| Crystal | Symmetry | Case | Functional | Volume [Å³ per atom] |
|---|---|---|---|---|
| TaNiB | Cmcm, no. 63 | P = 2 GPa | r2SCAN+rVV10 | 10.8 |
| InGa3BAs5 | R3m | - | GFN1-xTB (tight binding) | 22.0 |
| VCrB<sub>2</sub> | Amm2, no. 38 | - | PET-OMat-S (machine-learned potential) | 8.7 |
| Hf<sub>2</sub>Rh<sub>6</sub>C | Fm-3m, no. 225 | - | vdW-DF3-opt2 | 14.1 |